DFT results

Formula  Case  Method  Remark  Result
o-Hf₀.₅Zr₀.₅O₂ layer with TiN(111) contacts on both sides and a surplus of 5.6 O atoms per nm²  Ti atom (bonded to 4 N at 2.05 to 2.13 Å and 2 O at 2.14 to 2.21 Å; bonded to the added N; in the electrode's outer plane that the polarization points towards) at N on O's site (1.5 Å outside the electrode's outer plane that the polarization points towards) in a stack  LAK ΔSCF on r2SCAN geometries  atoms' shifts narrowly missed their lab check; one small model of the interface; the oxide has a head-to-head domain wall  Ti 2p3/2 BE (vs. E_F, calibrated to one measured line) 454.71 eV; Ti 2p core-level shift relative to the mean binding energy inside the defect-free electrode -0.31 eV
bare TiO₂ anatase (101) surface  Ti atom (in C9H21O3Ti; bonded to 3 O, and to 2 O of the surface) of the adsorbed product of the step Ti(OiPr)4 → Ti(OiPr)3* + OiPr*, coverage = 0.86/nm2  PBEsol ΔSCF on r2SCAN+rVV10 geometries  its lab check passed, but had no case like this; its calibration, in a metal, may not carry over; the product may have lower forms; less sure for a transition metal in a compound  Ti 2p3/2 core ionization energy (relative to the vacuum level of the surface with no adsorbate, calibrated using one experimental peak) 462.92 eV
bare TiN(100)  surface Ti atom (bonded to 5 N, and to O of the adsorbate; 0.1 Å above the adsorbate-free surface's top heavy atom) beside intact adsorbed SOCl2, coverage 0.86 per nm²  r2SCAN ΔSCF on r2SCAN+rVV10 geometries  its lab check passed, but had no case like this; partly dissociated, with a bond stretched by over 18%; its calibration, in a metal, may not carry over; at best metastable, as a reacted form is lower  Ti 2p3/2 binding energy (referenced to the Fermi level, calibrated to one measured line) 455.21 eV
bare (0001)-oriented titanium surface  surface Ti atom (bonded to 9 Ti, and to 2 C and 2 O of the adsorbate; 0.3 Å above the adsorbate-free surface's top heavy atom) beside reacted Mo(CO)6 (split into C4MoO4 (on Ti), C (on Ti), O (on Ti) and CO (on Ti)), coverage = 0.84/nm2  r2SCAN ΔSCF on r2SCAN+rVV10 geometries  its lab check passed, but had no case like this; other products may be lower  Ti 2p3/2 binding energy (referenced to the Fermi level, calibrated to one measured line) 454.06 eV; Ti 2p3/2 chemical shift referenced to the substrate's own Ti 2p3/2 line 0.34 eV; initial-state component of the Ti 2p3/2 binding energy shift with respect to the substrate line 0.25 eV; core-hole screening contribution to the Ti 2p3/2 BE shift relative to the substrate signal 0.09 eV